Computed values

formula	space group	functional	result
HfTiS4	#164	r²SCAN+D4	ρ 4.63 g cm⁻³; formation energy with respect to competing phases 24 meV/atom
V5Al2H3	R-3m	DFT-r2SCAN	ρ 5.07 g cm⁻³; formation energy with respect to competing phases 65 meV/atom; atomization energy per atom 3.97 eV/atom; DOS at the Fermi level 0.53 per eV per atom